Simulation summary

Task: estimate the DFT (PBEsol) result for CdBe4Se5 [I-4m2].
Answer: energy of formation -0.7 eV/atom

Q: What does PET-OMAD-S (machine-learned potential) give for Li2AuPtCd4 [R3m]?
A: The bulk modulus is 68 GPa.

Task: estimate the DFT (PBEsol) result for Sr2TiSnO6 [I4/m] (+1.6% strain applied along the [100] axis).
Answer: lowest optical phonon at the zone centre (negative if imaginary) -69.56 cm⁻¹

Q: What does DFT (PBEsol) give for Zn3S2Se [P3m1]?
A: The lattice constant a is 3.848 Å, the lattice constant c is 18.91 Å, the density is 4.647 g/cm³, the mean distance to the nearest neighbour is 2.335 Å, the shortest distance from S to its first shell of neighbours is 2.311 Å and the longest distance from S to its first shell of neighbours is 2.341 Å.

Q: What does DFT-LDA give for TaRe [Cmmm] (uniaxial ε_[010] = +1%, ε_⊥ = 0) (remark: without LO-TO splitting)?
A: The top optical phonon is 207 cm-1.

Task: estimate the DFT-LDA result for CuSn7O8 [I4mm].
Answer: density of states within about 0.4 eV of the Fermi level 0.143 states/eV per atom

Q: What does DFT (PBE) give for Mg2SSe [Pmn21]?
A: The density is 2.663 g/cm³, the mean distance to the nearest neighbour is 2.496 Å, the lattice constant a is 4.129 Å, the lattice constant b is 8.278 Å, the lattice constant c is 5.826 Å and the mean distance from the Mg site to its 4 nearest neighbours is 2.530 Å.

Q: What does DFT-LDA give for Mo3AlC2 [P63/mmc]?
A: The volume is 12 Å³/atom.